Calculated properties

the dissociation of adsorbed SiHCl into adsorbed SiH and Cl on Cu(111) was studied in RPBE//rev-vdW-DF2, where its forward activation barrier from the adsorbed reactant equals 0.54 eV.